Calculated properties

orthorhombic GaRbH₂ (Cmcm, No. 63) was studied in HSE06, where its calculated band gap equals 1.56 eV.
cubic rubidium ferrite (RbFeO₂) (Fd-3m, No. 227) was studied in r2SCAN+U, where its calculated band gap equals 3.22 eV.